Calculated properties

PBE0-D3(BJ)//ωB97X-D3(BJ) predicts that the gas-phase dissociative electron attachment e⁻ + allyl → CH2CHCH⁻ + H (parent molecule: allyl radical) (remark: not checked against measurements) has a thermochemical onset at 0 K of 3.85 eV.
ωB97M-V//r2SCAN+rVV10 gives the reaction O-H* + Hf(NEtMe)4 → O-Hf(NEtMe)3* + HNEtMe (Hf(NEtMe)4 = tetrakis(ethylmethylamido)hafnium) at a full inhibitor layer of bis(dimethylamino)dimethylsilane (bound by SiMe2(NMe2)2 + H* → SiC4H12N* + C2H7N; 1.7 per nm²), less one molecule per cell, on amorphous HfO2 with 6.7×10¹⁴ OH/cm² (1.19 nm² cell) (remark: not checked against measurements; one patch of a glass that a learned potential made; other bonds change too) an apparent barrier (transition state vs. separated reactants) of -1.56 eV, an inhibitor-induced shift in transition-state energy (inhibited minus uninhibited surface, each at its best site) of 0.69 eV, a reaction energy with the products still adsorbed, referenced to the separated reactants of -1.62 eV and an overall reaction energy, separated reactants to separated products of -2.59 eV.
PBEsol ΔSCF on r2SCAN+rVV10 geometries gives an N atom (in C9H24HfN3; bonded to 2 C and Hf; accepting an H bond from N) of the adsorbed product of the step N-H* + Hf(NEtMe)4 → N-Hf(NEtMe)3* + HNEtMe on low-cristobalite SiO2(101) covered with NH2 at an areal density of 4.9 nm⁻² (coverage 0.61 per nm²) (remark: its lab check passed, but had no case like this; one of several forms of this termination; the surface is metastable, as it has a lower form; the product may have lower forms) a N 1s core-electron binding energy (CEBE) from the adsorbate-free substrate's vacuum level on a scale anchored to one measured line of 402.22 eV.
r2SCAN+rVV10 gives polar orthorhombic (Pca21) Hf0.5Zr0.5O2 with Sn on 6.25% of the cation sites (stress-free, one quasi-random Hf15Zr15Sn2O64 cell, uniform polarization reversal through the tetragonal structure) a saddle-point volume per cation site of 33.64 Å3 and a calculated Eg (at the transition state) of 4.55 eV.
HSE06-D3(BJ)//r2SCAN+rVV10 predicts that the reaction In(CH3)2* → InCH3* + CH3* (decomposition of an adsorbed fragment; the group's CH3 moves to a surface Ge atom that is three or more bonds from its site, and its In atom bonds to a surface Ge atom that is two bonds from its site) at the two atoms of one dimer (Ge-In(CH3)2 and Ge-CH3) on otherwise unpassivated Si(001)-(2×1) with Ge in the topmost layer (2.36 nm² cell) (remark: not checked against measurements) has a ΔEr to the product at the lowest-energy site found of -0.80 eV.
dielectric-dependent range-separated hybrid r2SCAN gives Ag_ad on free-standing ML 2H-WS2 (remark: a charge is only barely stable; such values missed their lab check) a (0/−1) acceptor level above the valence band of 2.87 eV, a (0/−1) acceptor level below the conduction band of 0.06 eV and an ε(0/-1) vs. vacuum of -3.56 eV.
rev-vdW-DF2 predicts that the dissociation step *Al(C2H5)3 → *Al(C2H5)2 + *C2H5 on the Al-terminated (001) facet of theta-phase CuAl2 (remark: this method puts whole depositions too far uphill) has a ΔEr (each adsorbed species calculated separately) of -0.16 eV.
LAK on r2SCAN geometries predicts that an O atom (bonded to 3 Ga; 3.91 Å from the defect) at an O vacancy (charge 0; the missing O was bonded to 4 Ga; nearest metals Ga at 1.5 Å, Ga at 1.8 Å, Ga at 2.3 Å, Ga at 2.3 Å and Ga at 3.4 Å) in amorphous Ga2O3 (remark: such values missed their lab check; a learned potential made the glass) has a ¹⁷O QCC (C_Q) of 5.65 MHz.